Computed values

DFT (r2SCAN) predicts that intermetallic Pd2NbGa in P4/mmm, tetragonal has a volume of 15 Å³ per atom.
DFT (r2SCAN) predicts that rock-salt SnP in Fm-3m has a states at the Fermi level per eV per atom of its element (Sn 5s) of 0.14, a states at the Fermi level per eV per atom of its element (Sn 5p) of 0.18 and a states at the Fermi level per eV per atom of its element (P 3p) of 0.24.
DFT (r2SCAN) predicts that the protactinium chromium cobalt phosphide Pa2CrCo3P4 in P-4m2, tetragonal has a calculated band gap with spin-orbit coupling of 0.00 eV.
r2SCAN+U predicts that the aluminum vanadium tungsten oxide AlVWO6 in P-31c, trigonal has an electrons per atom (filled shells, Al 3p) of 0.6, a band centre from the valence band top (filled shells, Al 3p) of -5.43 eV, an electrons per atom (filled shells, V 3d) of 3.0, a band centre from the valence band top (filled shells, V 3d) of -1.91 eV, an electrons per atom (filled shells, W 5d) of 2.9 and a band centre from the valence band top (filled shells, W 5d) of -5.72 eV.
r2SCAN+rVV10 predicts that Ba5As2OS in Cmc21 has an electrons per atom (filled shells, O 2p) of 5.3, a band centre from the valence band top (filled shells, O 2p) of -3.03 eV, an electrons per atom (filled shells, S 3p) of 5.3 and a band centre from the valence band top (filled shells, S 3p) of -2.86 eV.
DFT (r2SCAN) gives Sr3ZrF10 in Cmcm a field gradient Vzz (Zr) of -7.82 ×10²¹ V/m², a field gradient's asymmetry (Zr) of 0.94, a quadrupole coupling size (Zr) of 33.3 MHz and a highest NQR line (Zr) of 8.89 MHz.
r2SCAN+U predicts that the rubidium vanadium fluoride Rb3VF6 in C2/m, monoclinic has a Curie Weiss temperature of -0.009 K.
DFT (r2SCAN) gives CaAg5 in F-43m a volume of 20 Å³ per atom.
DFT (r2SCAN) gives Ca2Ni2Si in Fdd2 a colour CIELAB (L*) of 77, a colour CIELAB (a*) of -2, a colour CIELAB (b*) of 6 and a colour CIELAB (C*) of 7.
DFT (r2SCAN) predicts that HfPd7Ge2 in I4/mmm has an interband ε2 (0.5 eV) of 17, an interband ε2 (0.75 eV) of 22, an interband ε2 (1 eV) of 15, an interband ε2 (1.25 eV) of 18, an interband ε2 (1.5 eV) of 22 and an interband ε2 (2 eV) of 32.
DFT (r2SCAN) predicts that intermetallic ScRhPdSn in F-43m, cubic has a volume of 17 Å³ per atom.
DFT (r2SCAN) predicts that Ag7Zn2Sn2 in Cm has a plasma frequency of 5.25 eV, a rms Fermi velocity of 9.08 ×10⁵ m/s, a resistivity times mean free path of 17.1 ×10⁻¹⁶ Ω m², a lowest plasma frequency of 5.05 eV, a highest plasma frequency of 5.54 eV and a resistivity times mean free path along best axis of 15.2 ×10⁻¹⁶ Ω m².
r2SCAN+rVV10 predicts that Mg2In2S5 in P-3m1 has an electron density of states mass of 0.23 m_e, an effective density of conduction states at 300 K of 2.7e+18 per cm³, a distance to the next conduction band of 0.68 eV, a hole mass of 2.5 m_e, a hole density of states mass of 5.6 m_e and an effective density of valence states at 300 K of 3.4e+20 per cm³.
DFT (r2SCAN) gives the strontium yttrium copper selenide SrYCuSe3 in Pnma, orthorhombic a mean Bader basin volume (Sr) of 19.4 Å³, a mean Bader basin volume (Y) of 14.9 Å³, a mean Bader basin volume (Cu) of 14.6 Å³ and a mean Bader basin volume (Se) of 32.8 Å³.
r2SCAN+rVV10 gives CsNpGe2Br8 in R-3 an electron density of states mass of 5.1 m_e, an effective density of conduction states at 300 K of 2.9e+20 per cm³, a distance to the next conduction band of its spin of 0.06 eV, a distance to the conduction bottom of the other spin of 0.34 eV, a hole mass of 16 m_e and a hole density of states mass of 7.1 m_e.
DFT (r2SCAN) predicts that intermetallic Ca2Au2In in P4/mbm, tetragonal has a bulk modulus of 56 GPa.